half-Heusler ScPdSb was studied in PET-OMat-S (machine-learned potential), where its ΔH_f equals -1.01 eV per atom.

Mo₂IrCu (space group Pmm2, No. 25) was studied in RPBE (remark: doubtful: it includes the strain energy of another functional's geometry), where its ΔH_f equals -0.03 eV per atom.

ordered Mg₀.₂₅Cd₀.₇₅Te (space group Cm, No. 8) was studied in PBE, where its ΔH_f equals -0.56 eV per atom.

Within PBEsol, alpha-TiAu is found to have a ΔH_f of -0.48 eV per atom.

Hf2TiN3 (space group P-3m1) was studied in PET-OMAD-S (machine-learned potential), where its ΔH_f equals -1.93 eV per atom.

Within PBEsol, TiGe (space group P-3m1, No. 164) is found to have a ΔH_f of 0.02 eV per atom.

MgCu2Ge (space group Fm-3m) was studied in r2SCAN, where its ΔH_f equals 0.00 eV per atom.

LaLu₃S₄ (space group Pm-3m, No. 221) was studied in PET-OMat-S (machine-learned potential), where its ΔH_f equals -1.87 eV per atom.